Calculated properties

crystal & space group & functional & magnetization M [μB/atom] \\
\hline
NaCa₂MgPd₂Cd₄ & P4/mbm, no. 127 & DFT (r2SCAN) & 0.00 \\